| Crystal | Space group | Case | Theory | Remark | Result |
|---|---|---|---|---|---|
| H-decorated (11-23)[1-100] symmetric tilt grain boundary in hcp Ru | - | GB solute coverage = 1.21 atoms nm⁻² | RPBE | the same calculation in r2SCAN missed its lab check | strongest-binding-site segregation energy, relative to the most stable site in bulk Ru (negative if bound) -0.19 eV |
| low-density amorphous structure of InGaZnO4 at 5.53 grams per cubic centimetre | - | O atom (neighbours Ga at 1.90 Å (which has 4 O), Ga at 1.94 Å (5 O), Zn at 1.99 Å (4 O), In at 2.24 Å (6 O)), quenched sample no. 1, free of defects, convolved with a 1 eV broadening function, energies calibrated on the observed peak of ZnO | LAK with a full core hole on r2SCAN geometries | such values missed their lab check; a learned potential made the glass | onset energy of the oxygen K-edge NEXAFS spectrum at the 0.25 Mb level 532.59 eV; O K-edge absorption centroid position in the 528–548 eV window 538.83 eV; photon energy hν of the single maximum in the O K-edge photoabsorption cross-section 537.4 eV |
| baddeleyite-type HfO2 | - | interstitial F atom, charge -1, atom: F with 3 Hf at 2.14 to 2.46 Å and 6 O at 2.25 to 2.58 Å, part of the defect | PBEsol ΔSCF on r2SCAN geometries | such values missed their lab check, which had only other elements | F 1s XPS chemical shift vs. F on the O site (q = +1) -2.10 eV |
| amorphous SiO2 with 4.1 OH per nm² | - | (cyclopentadienyl)trimethoxohafnium adsorbed on a full inhibitor layer of bis(dimethylamino)dimethylsilane (bound by SiMe2(NMe2)2 + H* → SiC4H12N* + C2H7N; 2.1 per nm²), less one molecule per cell,, 1.45 nm² cell | transition-state theory on r2SCAN+rVV10 | not checked against measurements; one patch of a glass that a learned potential made; the reference layer relaxed to a lower form; the slab has a lower form; with estimated vibrations | Arrhenius E_a for molecular desorption at 250 °C 0.77 eV; log10 of the pre-exponential for desorption of the adsorbed molecule without reaction, in s⁻¹, at 250 °C 18.3; log10 of the first-order rate constant for molecular desorption in s⁻¹ at 150 °C 9.1; log10 of the first-order rate constant for molecular desorption in s⁻¹ at 250 °C 10.9; log10 of the first-order rate constant for molecular desorption in s⁻¹ at 350 °C 12.1 |
| Si | - | interstitial Sc atom, μ_tot(q = +2) = 1 μB, μ_tot(q = +1) = 2 μB | r2SCAN + one-dimensional multiphonon theory with HSE06 coupling | the spin is unsure; from an extrapolated curve; other routes probably dominate; such values missed their lab check badly, and real capture can be far faster | electron-capture cross section of the +2 charge state at 300 K, direct multiphonon process 1e-21 cm²; direct multiphonon hole capture cross-section at 300 K, charge state +1 8.2e-19 cm² |
| Mo | #229 | migration of a substitutional Ru impurity atom into a neighboring V_Mo, jump vector (0.5, 0.5, 0.5) in fractional coordinates, jump length 2.73 Å | r2SCAN | not checked against measurements | energy barrier E_b 1.14 eV |